## Li3Ag2HgAt6 (space group P31m)
N12 results
mean density of states in a window of roughly ±0.4 eV centred on E_F: 0.224 states/eV per atom

## MgMn2O3 (space group No. 71), on the lattice of MgCu2O3
r²SCAN results
mean density of states in a window of roughly ±0.4 eV centred on E_F: 0.087 states/eV per atom
spin polarization ratio near the Fermi energy: 44.30 %
ω_max(Γ) of the simulation cell: 640.4 1/cm
maximum site-projected spin moment: 4.219 Bohr magnetons